DFT results

(110) anti-rutile Ti<sub>2</sub>N surface by BEEF-vdW, on RPBE's structures -> H adsorption energy (BEEF-vdW) -1.13 eV
ZnIn<sub>2</sub>SnO<sub>6</sub> (space group R3) by r²SCAN+rVV10 -> ΔH<sub>f</sub> -1.84 eV/atom
SrAl2S4 (space group Cccm) by r2SCAN -> bulk modulus K 40 GPa
ordered Mg<sub>0.75</sub>Zn<sub>0.25</sub>S (space group P-43m) by DD-RSH-CAM with spin-orbit coupling -> calculated E<sub>g</sub> 5.11 eV
TaMnIr<sub>2</sub> (space group Fm-3m) by r²SCAN, from the Fermi surface -> mean plasma frequency 4.74 eV
Na<sub>2</sub>TiTeO<sub>6</sub> (space group R3), V<sub>O</sub><sup>0</sup>, oxygen-rich environment by HSE06 -> E<sub>form</sub> 2.61 eV
Sc3TiO6 (space group R-3) by r2SCAN (remark: the magnetic order is undecided) -> net magnetic moment μ 0.10 Bohr magnetons per atom
HfRuB<sub>2</sub> (space group Pnma) by r2SCAN -> average volume per atom 11.2 Å^3/atom